Calculated properties

low-density a-InGaZnO<sub>4</sub> (ρ = 5.24 g/cm³), Ga atom (bonded to 4 O; 3.86 Å from the defect) at an O vacancy (charge 0; the missing O was bonded to 2 Ga and 1 Zn; nearest metals Ga at 1.5 Å, Ga at 1.6 Å, Zn at 1.9 Å, Zn at 3.1 Å and Ga at 3.7 Å) / r2SCAN (remark: not checked against measurements; a learned potential made the glass; with the core hole its sign may differ) / initial-state Ga 1s binding energy relative to the average for gallium in the defect-free film: 0.45 eV / initial-state Ga 1s core-level binding energy shift relative to the same atom in the defect-free structure: 0.01 eV